DFT results

amorphous Si2N2O with 1.7 NH2, 3.4 OH and 3.4 NH per nm², reaction NH2* + H2O2 → OOH* + NH3 (surface group's replacement), slab model with a 1.18 nm² lateral cell
functional: rev-vdW-DF2//r2SCAN+rVV10
remark: not checked against measurements; its edge-sharing tetrahedra may be unusually reactive; one patch of a glass that a learned potential made
surface reaction barrier from the adsorbed reactant, E_act: 0.67 eV
transition state energy with respect to the isolated reactants: -0.04 eV
reverse activation energy from an intermediate: 0.98 eV

wurtzite AlN (space group P6_3mc), silicon interstitial defect
functional: DD-RSH-CAM
remark: a lower state may be missing; the guest may have taken a host atom's site; this method missed its lab check
max. stable charge state q: 4 e

Ni(110) surface carrying 8.8 adsorbed hydrogen atoms per nm², with no termination before adsorption, reaction 1/2 H2(g) → H(surface), periodic surface cell, 0.68 nm² in area
functional: r2SCAN+rVV10
remark: this method missed its lab check; its electronic state is in doubt
average reaction energy from zero to this coverage: -0.51 eV
ΔE_r averaged over the coverage interval starting at 5.9 nm⁻² and ending at this coverage: -0.49 eV

amorphous SiO2 with 1.4 free OH per nm², etch step (*O)3Si(OH) + HCl(g) → (*O)3SiCl + H2O(g) (HCl replacing OH), at the Si that starts bonded to O at 1.62, O at 1.63, O at 1.65 and O at 1.66 Å, whose 1.62 Å bond breaks, 1.45 nm² cell
functional: transition-state theory on HSE06-D3(BJ)//r2SCAN+rVV10
remark: r2SCAN+rVV10 missed its lab check on barriers; one patch of a glass that a learned potential made; one site of one small amorphous model; the surface is metastable, as it has a lower form
log10 reaction rate (s⁻¹ per free site, from gas, 1 Torr, 25 °C): -10.9
log10 reaction rate (s⁻¹ per free site, from gas, 1 Torr, 250 °C): -5.2
log10 reaction rate (s⁻¹ per free site, from gas, 1 Torr, 600 °C): -2.1
decadic logarithm of the barrier-crossing rate constant in s⁻¹ from the adsorbed state at 25 °C: -7.7
decadic logarithm of the barrier-crossing rate constant in s⁻¹ from the adsorbed state at 250 °C: 0.6
decadic logarithm of the barrier-crossing rate constant in s⁻¹ from the adsorbed state at 600 °C: 4.9

amorphous HfO2 surface with an OH density of 6.7 nm⁻², reaction [C4H9S]* + HfI4 → I* + [C4H9S]HfI3 at a full inhibitor layer of butanethiol (bound by BuSH + OH* → C4H9S* + H2O; 3.3 per nm²), A = 1.19 nm², P = 10 Pa
functional: transition-state theory on r2SCAN+rVV10
remark: not checked against measurements; from a constrained structure, not a true saddle; one patch of a glass that a learned potential made; with estimated vibrations
Arrhenius activation energy E_a with the adsorbed state as initial state, T = 250 °C: 0.73 eV
log10 of the prefactor of the reaction from the adsorbed state in s⁻¹ at 250 °C: 13.1
base-10 logarithm of the unimolecular rate constant from the adsorbed state in s⁻¹ at 250 °C: 6.1
lg of the reactive collision probability at the surface at 250 °C: -0.8

coherently strained Zn on Cu(110)
functional: rev-vdW-DF2
remark: the same calculation in r2SCAN+rVV10 missed its lab check on wetting
layer 1 addition energy per atom, relative to the equilibrium bulk metal (negative: wets): -0.49 eV
incremental formation energy per atom of layer 2 vs. unstrained bulk metal: -0.02 eV
incremental formation energy per atom of layer 3 vs. unstrained bulk metal: -0.04 eV
change in surface energy on adding the first monolayer, relative to the bulk metal: -0.85 J/m2
per-atom atomization energy of the first adsorbed monolayer, to free atoms and the bare substrate: 1.59 eV
overlayer-to-subsurface energy difference per atom, E_sub − E_surf, for the first ML capped by one substrate layer: 0.24 eV

reaction Rh(cyclo[CH2CH2CHCHCH2CHCHCH])(acac)* → Rh(acac)* + cyclo[CH2CH2CHCHCH2CHCHCH]* on Rh(111), acac: acetylacetonate
functional: harmonic transition-state theory on RPBE//rev-vdW-DF2
remark: the path may rise further; only an estimate, as no saddle converged
log10 of the rate constant of the forward reaction in s⁻¹ at 200 °C: -0.1
log10 of the rate constant of the forward reaction in s⁻¹ at 300 °C: 2.5
log10 of the rate constant of the forward reaction in s⁻¹ at 400 °C: 4.4
log10 of the site-normalized backward rate constant in s⁻¹ at unit coverages, 300 °C: 1.6

(Zn, Hf)-codoped w-GaN with Zn on 25% and Hf on 25% of cation sites, zero pressure, one Ga24Zn12Hf12N48 SQS
functional: LDA
remark: not checked against measurements
v_L along c at constant D: 5.75 km/s